First-principles data

Cd$_3$S$_2$Se (space group P3m1), (0001)-plane biaxial strain: -3%, cell clamped out of plane by PET-MAD-S 1.6+D3(BJ) (machine-learned potential) (remark: without LO-TO splitting) -> highest optical phonon frequency at Γ 321 cm^-1
hafnium vanadium selenide HfVSe$_4$ (space group P-3m1), (0001) biaxial strain, ε = +1% by PBE+D3(BJ) -> a-axis lattice constant 3.593 Å, c-axis lattice parameter 23.42 Å, density ρ 6.916 g/cm³, mean nearest-neighbour (NN) spacing 2.586 Å, smallest first-neighbour distance of hafnium 2.643 Å, longest Hf–neighbour distance in the first coordination sphere 2.644 Å
AgCrSSe (space group R3m), at 3 GPa by PBEsol+U -> calculated VBM–CBM gap 0.40 eV
Pb2SSe (space group P4/mmm) by WC -> wavenumber of the lowest-lying optical phonon at the Brillouin zone centre (negative if imaginary) 27.04 cm^-1